Relaxed structures from a DFT study of interstitial Be at the As core of the 90° Shockley partial in BAs (F-43m)

They can include metastable forms and reference structures, such as a clean host or a free molecule. Learned potentials proposed many of the starting structures, and made any amorphous part.

The defect in the dipole's cell (As288B288Be, charge -1, net moment 1 μB), relaxed in r2SCAN:
577
Lattice="16.5858 -16.6472 0.0114 18.557 16.6472 -0.0169 0 0 13.5337" pbc="T T T"
As 17.344 -14.206 0.026
B 19.251 -13.496 0.026
As 13.298 -11.445 0.016
As 19.159 -11.426 0.018
B 15.248 -10.738 0.02
B 21.073 -10.706 0.012
As 9.283 -8.691 0.016
As 15.207 -8.657 0.015
As 21.038 -8.655 0.009
B 17.163 -7.966 0.015
As 17.176 -5.891 0.015
As 22.971 -5.933 0.002
B 24.908 -5.292 0.016
B 7.259 -5.175 0.01
B 13.262 -5.178 0.01
B 19.136 -5.203 0.011
As 24.931 -3.266 0.015
As 30.642 -3.201 0.001
As 7.194 -3.082 0.004
As 13.338 -3.09 0.012
As 19.211 -3.131 0.013
B 26.847 -2.599 0.038
B 3.223 -2.431 0.026
B 15.349 -2.416 0.013
B 21.177 -2.449 0.005
As 15.562 -0.34 0.027
B 1.013 0.354 0.038
B 17.544 0.351 0.012
As 17.783 2.424 0.013
As 30.023 2.369 0.003
As 6.498 2.489 0.008
As 12.061 2.557 0.025
B 19.773 3.116 0.011
B 31.96 3.127 0.01
B 13.996 3.183 0.011
As 25.843 5.116 -0.003
As 14.074 5.234 0.007
As 19.884 5.191 0.009
B 27.842 5.827 0
B 16.017 5.909 0.006
B 21.87 5.871 0.009
As 16.051 7.97 0.005
As 21.905 7.957 0.007
B 12.191 8.65 0.005
B 23.876 8.647 0.007
B 17.994 8.663 0.003
As 12.181 10.69 0.012
As 17.978 10.734 0.002
As 23.862 10.746 0.003
B 14.103 11.392 -0.004
B 19.918 11.432 0.002
As 19.846 13.508 0.004
B 15.95 14.185 -0.005
As 3.007 -0.339 0.069
B 6.75 0.393 0.079
B 11.6 0.573 0.299
B 9.95 0.567 0.995
As 9.328 2.544 1.528
As 10.303 -3.009 1.592
B 7.367 5.973 1.644
As 14.43 -14.216 1.715
B 16.352 -13.5 1.717
As 16.248 -11.428 1.711
As 22.046 -11.394 1.694
B 12.272 -10.788 1.709
B 18.181 -10.731 1.709
As 12.24 -8.676 1.7
As 18.139 -8.66 1.705
As 23.934 -8.643 1.678
B 8.292 -7.973 1.708
B 14.215 -7.971 1.708
B 20.078 -7.964 1.702
B 25.878 -7.992 1.695
As 25.874 -5.962 1.702
As 14.228 -5.877 1.709
As 20.088 -5.901 1.703
As 8.292 -5.845 1.697
B 27.804 -5.282 1.719
B 16.209 -5.195 1.708
B 22.034 -5.226 1.697
B 10.281 -5.129 1.65
As 22.089 -3.162 1.701
As 27.798 -3.24 1.729
As 4.25 -3.106 1.72
As 16.287 -3.115 1.713
B 24.04 -2.52 1.704
B 29.71 -2.55 1.709
B 6.205 -2.367 1.731
B 12.383 -2.355 1.685
B 18.274 -2.427 1.708
As 29.667 -0.501 1.703
As 18.452 -0.352 1.71
As 24.096 -0.438 1.699
B 20.44 0.338 1.697
B 33.267 0.345 1.698
B 14.685 0.367 1.729
As 26.718 2.339 1.725
As 14.893 2.443 1.704
As 20.726 2.406 1.701
As 3.651 2.455 1.711
B 28.95 2.974 1.703
B 16.855 3.129 1.705
B 22.767 3.071 1.7
B 5.525 3.197 1.69
B 11.177 3.311 1.685
As 28.84 5.11 1.697
As 16.961 5.201 1.699
As 22.851 5.16 1.699
As 11.204 5.315 1.692
B 24.857 5.818 1.705
B 13.141 5.944 1.695
B 18.924 5.892 1.699
As 24.878 7.943 1.697
As 13.158 7.982 1.697
As 18.964 7.968 1.696
B 15.09 8.665 1.695
B 20.924 8.661 1.696
As 15.075 10.72 1.694
As 20.913 10.744 1.696
B 16.998 11.424 1.693
B 22.867 11.453 1.696
As 16.929 13.492 1.691
B 18.842 14.2 1.693
As 18.644 16.293 1.7
As 12.723 -0.282 1.77
Be 27.761 0.214 1.759
B 25.999 0.263 1.785
B 3.979 0.375 1.773
As 6.044 -0.267 1.871
As 9.845 -0.237 3.029
B 9.405 -2.3 3.292
B 8.353 3.282 3.25
As 8.334 5.304 3.313
As 17.348 -14.204 3.41
B 19.254 -13.49 3.411
As 13.301 -11.446 3.402
As 19.16 -11.424 3.401
B 15.251 -10.739 3.401
B 21.078 -10.717 3.393
As 9.281 -8.693 3.396
As 15.209 -8.66 3.398
As 21.041 -8.661 3.392
B 11.252 -7.96 3.387
B 17.165 -7.967 3.397
B 22.971 -7.974 3.377
As 17.178 -5.893 3.397
As 22.972 -5.934 3.388
As 11.256 -5.839 3.37
B 24.911 -5.296 3.388
B 13.25 -5.162 3.401
B 19.137 -5.203 3.396
B 7.311 -5.116 3.398
As 24.927 -3.272 3.396
As 30.655 -3.202 3.407
As 13.304 -3.065 3.41
As 19.214 -3.132 3.397
As 7.301 -2.977 3.394
B 26.84 -2.594 3.434
B 3.207 -2.435 3.404
B 15.332 -2.408 3.409
B 21.176 -2.448 3.397
As 21.327 -0.373 3.399
As 32.401 -0.368 3.414
As 2.987 -0.341 3.42
As 15.536 -0.333 3.447
B 23.285 0.285 3.42
B 30.457 0.307 3.396
B 1.015 0.355 3.402
B 11.786 0.397 3.444
B 17.537 0.353 3.421
As 23.698 2.346 3.421
As 17.785 2.426 3.398
As 30.029 2.37 3.397
As 12.024 2.485 3.373
As 6.475 2.559 3.397
B 13.972 3.147 3.392
B 19.777 3.117 3.393
B 31.966 3.127 3.386
As 25.843 5.109 3.42
As 14.061 5.214 3.386
As 19.888 5.195 3.389
B 27.843 5.823 3.394
B 16.01 5.896 3.389
B 21.875 5.876 3.388
B 10.253 5.977 3.375
As 10.253 8.001 3.384
As 16.047 7.96 3.386
As 21.913 7.968 3.386
B 12.194 8.656 3.388
B 17.99 8.657 3.387
B 23.891 8.666 3.386
As 12.187 10.693 3.394
As 17.975 10.729 3.385
As 23.889 10.779 3.383
B 14.109 11.392 3.393
B 19.913 11.427 3.386
As 19.838 13.503 3.385
B 15.962 14.185 3.39
B 25.805 2.979 3.468
As 26.612 -0.585 3.637
B 6.931 0.563 3.697
B 8.574 0.559 4.404
As 9.192 2.525 4.928
As 10.291 -3.009 5.042
As 24.227 -0.524 5.04
B 7.375 5.96 5.03
As 14.425 -14.219 5.105
B 16.349 -13.503 5.104
As 16.246 -11.43 5.096
As 22.044 -11.386 5.093
B 12.289 -10.753 5.09
B 18.179 -10.732 5.094
As 12.255 -8.659 5.08
As 18.138 -8.662 5.09
As 23.939 -8.646 5.064
B 8.29 -7.976 5.089
B 14.223 -7.962 5.088
B 20.076 -7.968 5.085
B 25.875 -7.977 5.082
As 8.291 -5.852 5.085
As 14.236 -5.875 5.086
As 20.086 -5.907 5.086
As 25.872 -5.946 5.088
B 27.809 -5.292 5.099
B 16.215 -5.194 5.088
B 22.028 -5.233 5.08
B 10.274 -5.13 5.067
As 27.801 -3.26 5.111
As 22.084 -3.181 5.086
As 4.231 -3.124 5.088
As 16.296 -3.118 5.091
B 24.024 -2.544 5.083
B 29.674 -2.5 5.081
B 6.164 -2.371 5.084
B 18.281 -2.426 5.09
B 12.334 -2.349 5.123
As 18.469 -0.351 5.1
As 29.538 -0.405 5.06
B 20.44 0.345 5.092
B 33.305 0.348 5.098
B 3.858 0.371 5.127
As 26.997 2.331 5.13
As 14.877 2.443 5.094
As 20.715 2.414 5.089
As 3.647 2.461 5.093
B 16.85 3.125 5.087
B 22.737 3.092 5.089
B 28.972 3.077 5.09
B 5.529 3.216 5.093
B 11.128 3.182 5.06
As 11.177 5.242 5.062
As 16.959 5.199 5.083
As 22.842 5.174 5.084
As 28.888 5.164 5.081
B 24.844 5.845 5.089
B 13.12 5.909 5.076
B 18.924 5.889 5.082
As 13.146 7.961 5.077
As 18.963 7.964 5.079
As 24.872 7.955 5.08
B 15.086 8.645 5.078
B 20.923 8.654 5.079
As 15.077 10.7 5.077
As 20.908 10.737 5.076
B 17 11.417 5.079
B 22.86 11.44 5.075
As 16.938 13.488 5.079
B 18.853 14.199 5.083
As 18.682 16.295 5.095
As 5.808 -0.287 5.175
As 12.489 -0.258 5.245
B 27.564 0.299 5.213
B 14.566 0.373 5.151
As 8.68 -0.266 6.407
B 9.137 -2.33 6.666
B 23.371 0.298 6.741
B 8.35 3.261 6.662
As 8.325 5.288 6.717
As 17.349 -14.205 6.799
B 19.255 -13.493 6.796
As 13.295 -11.446 6.786
As 19.163 -11.422 6.786
B 15.246 -10.738 6.788
B 21.077 -10.7 6.78
As 9.283 -8.688 6.782
As 15.207 -8.657 6.783
As 21.044 -8.647 6.777
B 11.256 -7.969 6.769
B 17.163 -7.965 6.782
B 22.978 -7.96 6.76
As 11.27 -5.86 6.752
As 17.177 -5.89 6.782
As 22.985 -5.914 6.77
B 24.929 -5.26 6.783
B 7.259 -5.175 6.777
B 13.262 -5.177 6.777
B 19.139 -5.201 6.779
As 24.959 -3.214 6.787
As 30.647 -3.214 6.763
As 7.194 -3.081 6.771
As 13.337 -3.089 6.779
As 19.216 -3.128 6.782
B 26.9 -2.588 6.822
B 3.225 -2.431 6.797
B 15.349 -2.415 6.781
B 21.183 -2.443 6.775
As 21.372 -0.37 6.764
As 32.375 -0.375 6.77
As 3.016 -0.338 6.846
As 15.562 -0.339 6.796
B 30.423 0.294 6.75
B 1.028 0.355 6.821
B 6.75 0.393 6.847
B 17.543 0.352 6.783
As 17.783 2.425 6.781
As 23.723 2.359 6.754
As 30.01 2.366 6.786
As 6.498 2.489 6.775
As 12.061 2.557 6.791
B 25.817 3.001 6.772
B 19.773 3.117 6.78
B 31.951 3.124 6.782
B 13.996 3.184 6.777
As 25.845 5.12 6.766
As 14.073 5.234 6.773
As 19.884 5.192 6.776
B 27.841 5.834 6.767
B 16.017 5.909 6.773
B 21.869 5.872 6.777
B 10.251 5.954 6.75
As 10.252 7.985 6.756
As 16.052 7.969 6.772
As 21.905 7.958 6.773
B 12.192 8.645 6.769
B 23.875 8.649 6.773
B 17.994 8.662 6.771
As 12.184 10.683 6.776
As 17.98 10.731 6.771
As 23.862 10.746 6.769
B 14.107 11.383 6.759
B 19.919 11.43 6.771
As 19.849 13.506 6.775
B 15.951 14.181 6.764
As 27.146 -0.587 7.025
B 11.6 0.573 7.066
B 9.95 0.567 7.761
As 29.469 -0.538 8.346
As 9.328 2.544 8.294
As 23.934 -8.645 8.445
B 10.281 -5.128 8.417
As 10.303 -3.009 8.358
B 7.367 5.972 8.41
As 14.422 -14.218 8.483
B 16.347 -13.501 8.485
As 16.246 -11.429 8.478
As 22.047 -11.394 8.461
B 12.261 -10.787 8.474
B 18.18 -10.73 8.476
As 12.239 -8.676 8.467
As 18.141 -8.659 8.472
B 8.291 -7.97 8.473
B 14.213 -7.971 8.475
B 20.081 -7.96 8.469
B 25.875 -7.997 8.46
As 25.872 -5.969 8.466
As 14.228 -5.876 8.475
As 20.094 -5.896 8.469
As 8.292 -5.844 8.463
B 27.806 -5.318 8.493
B 16.209 -5.195 8.475
B 22.042 -5.215 8.463
As 27.804 -3.295 8.515
As 4.252 -3.107 8.488
As 16.287 -3.114 8.48
As 22.107 -3.148 8.466
B 29.702 -2.564 8.457
B 24.06 -2.487 8.473
B 6.206 -2.368 8.499
B 12.383 -2.354 8.452
B 18.275 -2.426 8.474
As 18.457 -0.351 8.478
As 24.204 -0.403 8.453
As 12.722 -0.282 8.537
B 20.448 0.34 8.465
B 33.252 0.343 8.468
B 3.986 0.375 8.544
B 14.684 0.368 8.496
As 26.736 2.305 8.499
As 14.892 2.444 8.471
As 20.729 2.409 8.467
As 3.654 2.454 8.479
B 28.879 2.971 8.465
B 16.854 3.13 8.472
B 22.769 3.075 8.467
B 5.527 3.197 8.458
B 11.177 3.31 8.452
As 28.833 5.109 8.459
As 16.96 5.201 8.466
As 22.852 5.163 8.466
As 11.204 5.314 8.458
B 24.857 5.828 8.471
B 13.141 5.942 8.462
B 18.923 5.893 8.466
As 24.878 7.948 8.463
As 13.158 7.979 8.464
As 18.964 7.968 8.464
B 15.089 8.664 8.463
B 20.924 8.661 8.464
As 15.072 10.719 8.462
As 20.913 10.743 8.464
B 16.996 11.421 8.461
B 22.868 11.452 8.463
As 16.925 13.488 8.459
B 18.838 14.199 8.463
As 18.636 16.291 8.474
As 6.048 -0.267 8.64
B 26.183 0.281 8.572
As 9.845 -0.237 9.796
B 8.354 3.28 10.017
B 22.971 -7.975 10.143
As 11.257 -5.838 10.137
B 9.405 -2.3 10.059
As 32.303 -0.38 10.13
B 30.28 0.297 10.116
As 29.982 2.371 10.142
As 12.024 2.485 10.14
B 31.938 3.114 10.147
As 8.334 5.302 10.08
B 10.252 5.974 10.142
As 10.252 7.997 10.15
B 15.942 14.184 10.149
As 17.346 -14.205 10.175
B 19.253 -13.491 10.177
As 13.289 -11.453 10.165
As 19.16 -11.424 10.167
B 15.243 -10.744 10.167
B 21.077 -10.718 10.16
As 9.281 -8.689 10.163
As 15.206 -8.663 10.164
As 21.041 -8.661 10.158
B 11.251 -7.958 10.153
B 17.163 -7.969 10.163
As 17.178 -5.893 10.163
As 22.972 -5.934 10.153
B 24.912 -5.302 10.152
B 13.25 -5.162 10.167
B 19.138 -5.202 10.161
B 7.311 -5.116 10.165
As 24.93 -3.277 10.157
As 30.636 -3.197 10.173
As 13.304 -3.065 10.177
As 19.218 -3.13 10.161
As 7.301 -2.978 10.162
B 26.843 -2.593 10.204
B 3.205 -2.436 10.171
B 15.331 -2.407 10.175
B 21.181 -2.444 10.158
As 21.351 -0.369 10.16
As 2.986 -0.342 10.187
As 15.535 -0.332 10.213
B 23.32 0.291 10.153
B 1.013 0.355 10.166
B 11.786 0.397 10.211
B 17.535 0.353 10.185
As 17.784 2.426 10.164
As 23.71 2.354 10.182
As 6.476 2.558 10.164
B 25.811 3.006 10.206
B 13.972 3.147 10.16
B 19.776 3.118 10.158
As 25.842 5.121 10.181
As 14.061 5.214 10.154
As 19.888 5.195 10.156
B 27.841 5.832 10.156
B 16.009 5.896 10.157
B 21.875 5.878 10.154
As 16.045 7.962 10.154
As 21.913 7.968 10.153
B 12.194 8.645 10.159
B 17.989 8.657 10.155
B 23.891 8.667 10.153
As 12.186 10.677 10.169
As 17.974 10.728 10.153
As 23.889 10.779 10.151
B 14.1 11.394 10.159
B 19.912 11.426 10.153
As 19.836 13.501 10.151
As 26.589 -0.582 10.371
B 6.934 0.563 10.464
B 8.575 0.559 11.173
As 9.192 2.525 11.696
As 12.255 -8.659 11.846
As 23.936 -8.651 11.831
B 25.873 -7.984 11.848
B 22.026 -5.237 11.846
B 10.274 -5.13 11.834
As 22.079 -3.183 11.848
As 10.291 -3.009 11.809
B 24.022 -2.567 11.846
As 24.236 -0.545 11.788
B 20.44 0.344 11.845
B 33.253 0.345 11.827
B 22.736 3.091 11.848
B 11.129 3.182 11.827
As 11.176 5.242 11.829
As 16.958 5.199 11.85
As 22.842 5.174 11.849
As 28.885 5.167 11.844
B 13.12 5.908 11.846
B 18.924 5.889 11.848
B 7.373 5.957 11.797
As 13.146 7.959 11.848
As 18.963 7.964 11.846
As 24.872 7.956 11.848
B 15.083 8.649 11.846
B 20.923 8.654 11.846
As 15.072 10.706 11.844
As 20.908 10.736 11.843
B 16.995 11.421 11.843
B 22.86 11.439 11.842
As 16.929 13.492 11.841
B 18.845 14.2 11.843
As 18.654 16.293 11.837
As 14.412 -14.22 11.858
B 16.341 -13.507 11.865
As 16.241 -11.434 11.86
As 22.042 -11.388 11.859
B 12.287 -10.753 11.855
B 18.176 -10.735 11.859
As 18.135 -8.664 11.856
B 8.29 -7.977 11.856
B 14.222 -7.962 11.854
B 20.074 -7.97 11.851
As 25.867 -5.956 11.854
As 8.291 -5.852 11.853
As 14.236 -5.875 11.852
As 20.083 -5.909 11.851
B 27.802 -5.298 11.867
B 16.215 -5.195 11.854
As 27.785 -3.267 11.88
As 4.231 -3.125 11.854
As 16.297 -3.118 11.856
B 29.652 -2.499 11.857
B 6.164 -2.372 11.851
B 18.281 -2.426 11.853
B 12.334 -2.349 11.89
As 18.469 -0.351 11.86
As 29.47 -0.412 11.85
As 5.808 -0.288 11.942
B 27.531 0.313 11.904
B 3.858 0.37 11.891
B 14.565 0.373 11.917
As 26.99 2.344 11.866
As 14.877 2.443 11.861
As 20.715 2.414 11.851
As 3.647 2.46 11.858
B 16.85 3.125 11.854
B 28.964 3.083 11.851
B 5.528 3.215 11.86
B 24.843 5.848 11.852
As 12.489 -0.258 12.012
As 8.68 -0.266 13.174
B 9.137 -2.33 13.433
B 8.35 3.261 13.429
B 11.257 -7.971 13.536
B 22.969 -7.973 13.526
As 11.27 -5.861 13.519
As 26.65 -0.579 13.504
As 21.354 -0.375 13.521
As 32.374 -0.37 13.522
B 23.345 0.29 13.485
B 30.428 0.301 13.514
As 23.71 2.351 13.515
B 25.805 2.989 13.508
As 8.325 5.288 13.484
B 10.251 5.955 13.518
As 10.252 7.987 13.524
